compound & symmetry & functional & remark & mixing energy relative to SiS and GeS in the Cmc21 structure [meV per atom] \\
\hline
SiGeS2 & Cm, #8 & r²SCAN+D3(BJ)-ATM & doubtful: it includes the strain energy of another functional's geometry & 10.11 \\